First-principles data

With M08-HX, we obtain for ZnNbVO6 [#8] a calculated smallest direct gap of 7.431 eV.

Calculations on NbTaV2C4 [#12] with PBEsol yield a formation energy of -0.56 eV/atom.

With optB88-vdW, we obtain for Lu5BiSe4 [#71] (remark: doubtful: it includes the strain energy of another functional's geometry) a formation energy of -1.40 eV/atom.

With PET-MAD-S 1.6 (machine-learned potential), we obtain for GeSi5 [#156] (+2.4% [11-20] uniaxial strain) a volume of 20.9 Å³/atom.

With PBEsol, we obtain for CuSiP2 [I-42d] a formation energy of -0.14 eV/atom.

Calculations on LiLuRhSb [#216] with PBEsol yield a formation energy of -0.84 eV/atom.

With vdW-DF2, we obtain for Au2CdGeTe4 [#25] (remark: doubtful: it includes the strain energy of another functional's geometry) an energy relative to the I-42m order of 14.03 meV/atom.

With r²SCAN, we obtain for BaBiCuS3 [Cmcm] a calculated smallest direct gap of 1.814 eV.

Calculations on Y2Fe2O5 [P42/m] with PBEsol+SOC yield a density of states within about 0.4 eV of the Fermi level of 0.381 states/eV per atom, a largest spin moment on one atom of 1.895 μB and a largest orbital moment on one atom, in size of 0.075 μB.

With r²SCAN, we obtain for Sc3IrRhGa [#139] (in the Sc3IrRhSn lattice) a density of states within about 0.4 eV of the Fermi level of 0.448 states/eV per atom.

With rev-vdW-DF2, we obtain for GaSCl [#38] a hole mass (harmonic mean over directions) of 1.635 m_e.

Calculations on Hf2Ti2MoIr3 [#119] with HSE06 (remark: doubtful: the average over energy may be far from the value at the Fermi level itself, and can even change the other way) yield a density of states within about 0.2 eV of the Fermi level of 0.308 states/eV per atom.

Calculations on Sc2Ni9Ga [#123] (under biaxial strain of +2.4% in the (001) plane) with HSEsol (remark: doubtful) yield an energy relative to the unstrained cell of 8.162 meV/atom and a mean in-plane stress, positive in tension of 4.332 GPa.

With optB88-vdW, we obtain for ScPd2Ga4 [#166] a calculated band gap of 0.00 eV.

With MACE-MPA-0 (machine-learned potential), we obtain for Hf2ZrNi4Sb4 [I-42m] a lowest optical phonon at the zone centre (negative if imaginary) of 85.31 cm⁻¹.

Calculations on Ni3Te4 [#166] (pressurized to 10 GPa) with HISS yield a calculated band gap of 0.00 eV.